Within DFT-HSE06, Ba₃InRuIrO₉ in No. 186 is found to have a calculated VBM–CBM gap of 1.45 eV.
Within DFT-HSE06, Ag₂WTe₄O₁₂ in No. 15 is found to have a calculated VBM–CBM gap of 3.87 eV.
K₂PtAs₂Se₆ in No. 147 was studied in DFT-HSE06, where its calculated VBM–CBM gap equals 1.30 eV.
Within DFT-HSE06, Pu₂Hf₂O₅S₂ in No. 139 is found to have a calculated VBM–CBM gap of 1.00 eV.
Ti₃W₂O₁₂ in No. 60 was studied in DFT-HSE06, where its calculated VBM–CBM gap equals 3.73 eV.
Within DFT-HSE06, TcO(SO₄) in No. 15 is found to have a calculated VBM–CBM gap of 1.88 eV.
SrPtPoO₆ in No. 149 was studied in DFT-HSE06, where its calculated VBM–CBM gap equals 2.31 eV.
FrSbCl₄ in No. 12 was studied in DFT-HSE06, where its calculated VBM–CBM gap equals 4.41 eV.